Calculated properties

4-layer stack of H-MoTe2 in AbA BcB CaC AbA stacking, atomic planes listed from the bottom, A/B/C for anions and a/b/c for cations | rev-vdW-DF2 with spin-orbit coupling (remark: not checked against measurements) | share of the conduction band minimum on layer 1 from the bottom: 34 % | share of the conduction band minimum on layer 2 from the bottom: 42 % | share of the conduction band minimum on layer 3 from the bottom: 20 % | share of the conduction band minimum on layer 4 from the bottom: 5 %
4-layer stack of BN in Ab Ca Bc Cb stacking, atomic planes listed from the bottom, A/B/C for anions and a/b/c for cations | r2SCAN+rVV10 (remark: not checked against measurements) | share of the conduction band minimum on layer 1 from the bottom: 32 % | share of the conduction band minimum on layer 2 from the bottom: 39 % | share of the conduction band minimum on layer 3 from the bottom: 24 % | share of the conduction band minimum on layer 4 from the bottom: 5 %
4 ML WSe<sub>2</sub> with layer sequence (AbA)(BcB)(AbA)(BaB), atomic planes listed from the bottom, A/B/C for anions and a/b/c for cations | r2SCAN+rVV10 (remark: not checked against measurements) | share of the conduction band minimum on layer 1 from the bottom: 10 % | share of the conduction band minimum on layer 2 from the bottom: 23 % | share of the conduction band minimum on layer 3 from the bottom: 43 % | share of the conduction band minimum on layer 4 from the bottom: 24 %
a 4-layer stack of MoSe2 in AbA BcB CaC BcB stacking, sites lettered from the bottom, anions in capitals | HSE06 on r2SCAN+rVV10 geometries (remark: not checked against measurements) | share of the conduction band minimum on layer 1 from the bottom: 24 % | share of the conduction band minimum on layer 2 from the bottom: 39 % | share of the conduction band minimum on layer 3 from the bottom: 26 % | share of the conduction band minimum on layer 4 from the bottom: 11 %
multilayer WS<sub>2</sub> (N = 4) with an AbA–CaC–AcA–CbC stacking arrangement, atomic planes listed from the bottom, A/B/C for anions and a/b/c for cations | r2SCAN+rVV10 (remark: not checked against measurements) | share of the conduction band minimum on layer 1 from the bottom: 10 % | share of the conduction band minimum on layer 2 from the bottom: 40 % | share of the conduction band minimum on layer 3 from the bottom: 40 % | share of the conduction band minimum on layer 4 from the bottom: 10 %
4-layer stack of InSe in AbbA BccB CbbC BaaB stacking, atomic planes listed from the bottom, A/B/C for anions and a/b/c for cations | rev-vdW-DF2 with spin-orbit coupling (remark: not checked against measurements) | share of the conduction band minimum on layer 1 from the bottom: 22 % | share of the conduction band minimum on layer 2 from the bottom: 27 % | share of the conduction band minimum on layer 3 from the bottom: 26 % | share of the conduction band minimum on layer 4 from the bottom: 24 %
4-layer stack of GaSe in AbbA BccB AbbA BccB stacking, atomic planes listed from the bottom, A/B/C for anions and a/b/c for cations | HSE06 on r2SCAN+rVV10 geometries (remark: not checked against measurements) | share of the conduction band minimum on layer 1 from the bottom: 20 % | share of the conduction band minimum on layer 2 from the bottom: 32 % | share of the conduction band minimum on layer 3 from the bottom: 31 % | share of the conduction band minimum on layer 4 from the bottom: 18 %
4-layer MoS<sub>2</sub> structure ordered AbA, BaB, AbA, BaB from bottom to top, atomic planes listed from the bottom, A/B/C for anions and a/b/c for cations | HSE06 on r2SCAN+rVV10 geometries (remark: not checked against measurements) | share of the conduction band minimum on layer 1 from the bottom: 0.00 % | share of the conduction band minimum on layer 2 from the bottom: 50 % | share of the conduction band minimum on layer 3 from the bottom: 50 % | share of the conduction band minimum on layer 4 from the bottom: 0.00 %